First-principles data

When Si0.5Ge0.5 (alloy, amorphous) is measured, the optical gap is 1.45 eV (film, hydrogenated a-Si,Ge:H, about 50 at.% Ge, glow discharge, Tauc plot). With LDA, we obtain for zinc-blende Si$_{0.5}$Ge$_{0.5}$ (under uniaxial strain of -3.6% in the [001] direction, other dimensions fixed) a computed band gap of 0.0 eV.
Calculations on Rb$_{2}$LiAuH$_{6}$ [I4/mmm, tetragonal] with HSE yield a computed band gap of 3.3 eV.